DFT results

Formula & Space group & System & Functional & Remark & Result \\
\hline
Sr₅Ti₅O₁₃ & P1̄ & - & r2SCAN+U & - & calculated least direct gap 0.41 eV \\
Hf3Te7 & P-3 & - & rev-vdW-DF2 & - & net moment 0.00 μB/atom \\
Fe3CoAl6 & P4/mmm & - & r²SCAN & the magnetic order is undecided & net moment 0.07 μB/atom \\
NiTeO₃ & R3̄ & - & r2SCAN+U & - & shear modulus 20 GPa; Young's modulus 49 GPa \\
ZrGaSi₂ & Pmma & - & r²SCAN & - & calculated band gap 0.00 eV \\
FeAlSb & Ima2 & - & r2SCAN+rVV10 & - & volume 16.4 Å³/atom \\
(121) Cr₄Pd surface & I4/m & - & r2SCAN+rVV10 & - & work function 4.61 eV \\
Sc5C2 & C2/m & - & r²SCAN & - & volume 18.7 Å³/atom \\
SmMoMnGe₂ & P4/nmm & - & r²SCAN & - & volume 18.7 Å³/atom \\
AgGeSb₂ & Pm & - & r2SCAN+rVV10 & - & density 7.05 g/cm³; energy above competing phases 62 meV/atom; cohesive energy 3.14 eV/atom; states at Fermi level 0.16 per eV per atom \\
AgBiF₄ & I4₁/amd & - & r²SCAN & - & shear modulus 23 GPa; Young's modulus 63 GPa \\
Mg₅O₃ & R3̄m & - & r²SCAN & - & net moment 0.00 μB/atom \\
Ni₃In₂O₆ & C2/m & - & r2SCAN+U & - & energy of formation -1.45 eV/atom \\
FePd₃Al₄ & R3 & - & r²SCAN & - & largest atomic moment 2.19 μB; magnetisation 0.00 T; size of the spin polarisation at Fermi level 0.00 %; lead of parallel spins over the best other order -10 meV per magnetic atom \\
MgGa₂GeN₄ & Cmc2₁ & - & r²SCAN & - & calculated least direct gap 2.49 eV \\
Sc₂WCoOs₄B₂ & P4/mmm & - & r²SCAN & - & shear modulus 70 GPa; Young's modulus 190 GPa \\
AcAgO₂ & R3̄m & - & r²SCAN & - & calculated band gap 2.90 eV \\
FeSc2Te4 & P2/m & - & r2SCAN+rVV10 & - & calculated least direct gap 0.38 eV \\
K₄CaCr₃F₁₂ & R3̄ & - & HSE & - & calculated band gap 3.23 eV \\
NbV₂C₂ & R3̄m & - & r²SCAN & - & volume 11.1 Å³/atom \\
(011̄8) BeCO₃ surface & R3̄c & - & r²SCAN & - & surface energy 0.16 J/m2 \\
Ga₇Al₄As₁₁ & Imm2 & light: lamp, lifetime: 1, gap: HSE06, bands: semilocal & a photovoltaic cell's simulation (drift-diffusion, with HSE06's gap and AMSET on r2SCAN's bands) & - & cell efficiency under the lamp 31.3 %; open-circuit voltage under the lamp 0.84 V; short-circuit current per watt under the lamp 471 mA/W; fill factor under the lamp 79 % \\
MgHfO₂(OH)₂ & P2₁/c & - & r2SCAN+rVV10 & - & volume 9.0 Å³/atom \\
ordered Cd₀.₄Zn₀.₆O & P3m1 & - & r²SCAN & - & energy of formation -1.46 eV/atom \\